Calculated properties

Na2ZnFe(PO4)2 [P21/c]; r²SCAN+U; net spin moment 0.00 μB/atom
TlMnInBr4 [P21/m]; r²SCAN+U+rVV10; net spin moment 0.00 μB/atom
2H delafossite cuprous chromite; r²SCAN+U; net spin moment 0.00 μB/atom
Fe₅Ti₄V [P4/mmm, No. 123]; r²SCAN; net spin moment 0.27 μB/atom
Br₆Fr₂V [I4/mmm, No. 139]; r²SCAN+U+rVV10; net spin moment 0.11 μB/atom
Ga₃Mo₄S₂₄V₈ [P1, No. 1]; r²SCAN; net spin moment 0.18 μB/atom
CeMo6S8 [R-3]; r²SCAN; net spin moment 0.00 μB/atom
Sc₅Zr₄ [I4/mmm, No. 139]; r²SCAN; net spin moment 0.00 μB/atom
chromium pentafluoride (CrF₅) [P2₁2₁2₁, No. 19]; r²SCAN+U+rVV10; net spin moment 0.00 μB/atom
CCo₂CrGa [P4/mmm, No. 123]; r²SCAN; net spin moment 0.74 μB/atom
Br₁₂Ce₇Fe [R3̄, No. 148]; r²SCAN+rVV10; net spin moment 0.00 μB/atom
GdO₂Y [P6₃/mmc, No. 194]; r²SCAN; net spin moment 0.00 μB/atom